Calculated properties

Within SevenNet-l3i5+D3(BJ) (machine-learned potential), GaAsSiTe (P3m1) is found to have a bulk modulus of 43 GPa. RhW$_{3}$ (Fm-3m) was studied in HSE06, where its bulk modulus equals 308 GPa. Within rev-vdW-DF2, BiInTe$_{2}$ (R-3m) is found to have a bulk modulus of 31 GPa. Within vdW-DF-C09, IrTi (Cmmm) is found to have a bulk modulus of 252 GPa. Cu$_{2}$MgGeTe$_{3}$Se (Cm) was studied in PET-OMat-S (machine-learned potential), where its bulk modulus equals 47 GPa. Within PET-OMat-S (machine-learned potential), In4GaPAs4 (R3m) is found to have a bulk modulus of 52 GPa. Within PET-OMat-S (machine-learned potential), AgCu$_{4}$Y (F-43m) is found to have a bulk modulus of 98 GPa. Within PBEsol, TiMg$_{2}$GeSe$_{6}$ (R3) is found to have a bulk modulus of 63 GPa. Within PET-MAD-S 1.6 (machine-learned potential), Au$_{4}$Te$_{2}$SeS (Cm) is found to have a bulk modulus of 28 GPa. In$_{2}$Ga$_{3}$P$_{4}$Sb (Cm) was studied in SevenNet-0 (machine-learned potential), where its bulk modulus equals 56 GPa. Within PBEsol, Ni$_{3}$La$_{2}$Ge (R-3m) is found to have a bulk modulus of 112 GPa. RbMgH2F (P4/mmm) was studied in PBEsol, where its bulk modulus equals 45 GPa. Within PBEsol, RhMoTiTa (P4mm) is found to have a bulk modulus of 223 GPa. Na2PtF6 (Fm-3m) was studied in PET-MAD-S 1.6 (machine-learned potential), where its bulk modulus equals 31 GPa. Hg$_{2}$Mg$_{2}$S$_{3}$Se (R3m) was studied in PBEsol, where its bulk modulus equals 55 GPa. AgLiS (F-43m) was studied in PBEsol, where its bulk modulus equals 62 GPa.